First-principles data

Within DFT-HSE06, Ba2Au2Sb [No. 12] is found to have a theoretical band gap E_g of 0.0 eV.